{"compound": "NaMnSb", "space_group": "P4/nmm", "system": "neutral Mn-site vacancy (V_Mn), 24-atom supercell, elemental reference states", "method": "DFT-PBEsol", "formation energy [eV]": 0.8}
{"compound": "WSi₂ (tungsten disilicide)", "system": "thin (001)-oriented layer, around 8 angstroms thick, outermost silicon swapped out for arsenic", "method": "DFT-PBEsol", "mean distance to the nearest neighbour [Å]": 2.624, "height between the outermost atoms [Å]": 6.825, "distance from a replaced site to the nearest atom of the rest of the film [Å]": 2.708}
{"compound": "(0001)-oriented CoNi₃ surface", "space_group": "P6₃/mmc", "system": "thickness t = 8.0 Å", "method": "MEAM (force field)", "surface energy [J/m²]": 1.6}
{"compound": "monoclinic hafnium oxide", "method": "DFT (LDA)", "shortest distance between two atoms [Å]": 2.030}
{"compound": "(112̄0)-oriented Ni₂AsI surface", "space_group": "P6̄m2", "system": "thickness t = 3.7 Å", "method": "DFT-PBE", "mean distance to the nearest neighbour [Å]": 2.394, "distance between the film's outermost nuclei [Å]": 2.513, "shortest distance between two atoms [Å]": 2.300}
{"compound": "Nb₂As₃P", "space_group": "C2/m", "method": "MACE-MPA-0 (machine-learned potential)", "formation energy [eV per atom]": -0.6}
{"compound": "(110)-oriented rock salt titanium nitride surface", "system": "thickness t = 8.9 Å", "method": "PET-OMAD-S (machine-learned potential)", "surface energy [J/m²]": 3.0}
{"compound": "HfTiO₄ (hafnium titanate)", "space_group": "Pmn2₁", "system": "(100) facet, thickness t = 3.9 Å", "method": "DFT-PBE", "ionization potential [eV]": 7.6}
{"compound": "Hf2As2BrI", "space_group": "Pmm2", "method": "PBE+D3(BJ)", "lattice constant a [Å]": 3.811, "lattice constant b [Å]": 5.282, "lattice constant c [Å]": 8.036, "density [g/cm³]": 7.326, "mean distance to the nearest neighbour [Å]": 2.705, "mean spacing of the layers [Å]": 8.036}
{"compound": "CdCl2", "space_group": "R-3m", "system": "sheet, 5 layers", "method": "r2SCAN+D3(BJ)", "mean distance to the nearest neighbour [Å]": 2.643, "height between the outermost atoms [Å]": 26.36, "mean spacing of the layers [Å]": 5.866}
{"compound": "(0001)-oriented hexagonal chromium disilicide surface", "system": "thickness t = 4.2 Å", "method": "DFT-PBE", "remark": "doubtful", "work function [eV]": 4.4, "expt.": "CrSi2 (P6222): work function = 3.7 eV"}
{"compound": "LiNbO₃ (lithium niobate)", "space_group": "C2/c", "system": "(001) facet, thickness t = 4.9 Å", "method": "r2SCAN+D3(BJ)-ATM", "electron affinity [eV]": 3.1, "expt.": "LiNbO3 (R3c): electron affinity = 1.5 eV"}
{"compound": "Sc2Ge2Se3S2", "space_group": "P-3m1", "method": "rev-vdW-DF2", "formation energy [eV per atom]": -1.1}
{"compound": "(0001)-oriented dhcp silver surface", "system": "thickness t = 16.3 Å", "method": "MEAM (force field)", "surface energy [J/m²]": 0.8, "expt.": "Ag (Fm-3m): mean surface energy = 1.14 J/m² (crystal-vapor)"}
{"compound": "(001)-oriented rutile vanadium dioxide surface", "system": "thickness t = 7.0 Å", "method": "DFT-PBEsol", "net magnetic moment [μB per atom]": 0.2}
{"compound": "Bi₂O₂Se (bismuth oxyselenide)", "space_group": "I4/mmm", "system": "(101) facet, thickness t = 11.1 Å", "method": "PBE0@PBE", "calculated band gap [eV]": 2.8}